DFT results

Si(100)-(2×1):F with one F per dimer atom, etch step (*Si)2(*SiF)SiF + CF2(g) → (*Si)2SiF-CF2-*SiF (CF2 inserting into the Si-Si dimer bond), periodic slab with a lateral area of 1.18 nm² by transition-state theory on HSE06-D3(BJ)//r2SCAN+rVV10 with a ωB97M-V cluster correction (remark: r2SCAN+rVV10 missed its lab check on barriers; a barrierless path may exist) → log10 of the rate of crossing the barrier in s⁻¹ (from the gas at 1 Torr, per free site, 25 °C) -0.3, log10 of the rate of crossing the barrier in s⁻¹ (from the gas at 1 Torr, per free site, 250 °C) 0.6, log10 of the rate of crossing the barrier in s⁻¹ (from the gas at 1 Torr, per free site, 600 °C) 1.2, log10 of the rate constant of crossing the barrier in s⁻¹ (from the adsorbed state, 25 °C) 6.5, log10 of the rate constant of crossing the barrier in s⁻¹ (from the adsorbed state, 250 °C) 9.0, log10 of the rate constant of crossing the barrier in s⁻¹ (from the adsorbed state, 600 °C) 10.3